First-principles data

PtCo2RuAl4 (space group I4/mmm)
functional: DFT (PBEsol)
magnetic moment per atom: 0.0 Bohr magnetons per atom

PdPt$_{2}$Fe$_{3}$ (space group P4/mmm)
functional: MS-PBEl
magnetic moment per atom: 1.7 Bohr magnetons per atom

Co$_{2}$MnTa (space group Fm-3m), (110) surface plane, d$_{slab}$ = 4.2 Å
functional: r²SCAN+rVV10
magnetic moment per atom: 1.2 Bohr magnetons per atom

Ti$_{2}$WO$_{6}$ (space group P-31m), (10-10) surface plane, d$_{slab}$ = 8.6 Å
functional: DFT (PBEsol)
magnetic moment per atom: 0.2 Bohr magnetons per atom

MnRb$_{2}$I$_{6}$ (space group Fm-3m)
functional: r²SCAN+rVV10
magnetic moment per atom: 0.3 Bohr magnetons per atom

Mn$_{2}$LuGe$_{2}$ (space group I4/mmm), (100) surface plane, d$_{slab}$ = 3.8 Å
functional: PBEsol+SOC
magnetic moment per atom: 1.1 Bohr magnetons per atom

CuPd$_{2}$Fe (space group P4/mmm)
functional: DFT (LDA)
magnetic moment per atom: 0.9 Bohr magnetons per atom

RhCo5Ni2 (space group Pmmn), (100) surface, 6.0 Å film
functional: DFT (PBEsol)
magnetic moment per atom: 1.4 Bohr magnetons per atom

CrCuSr$_{2}$O$_{3}$S (space group P4/nmm), (100) surface plane, d$_{slab}$ = 3.9 Å
functional: r²SCAN+rVV10
magnetic moment per atom: 0.4 Bohr magnetons per atom

Mn2Fe3Pd3Ni2 (space group P4mm), (110) surface, 3.8 Å film
functional: DFT (r2SCAN)
remark: not the ground state
magnetic moment per atom: 2.1 Bohr magnetons per atom

La4Fe2AlGaC2 (space group I4/mmm)
functional: hybrid DFT (HSE06)
magnetic moment per atom: 0.5 Bohr magnetons per atom

Pt$_{2}$Co (space group I4/mmm), (110) surface plane, d$_{slab}$ = 9.6 Å
functional: hybrid DFT (HSE06)
magnetic moment per atom: 0.9 Bohr magnetons per atom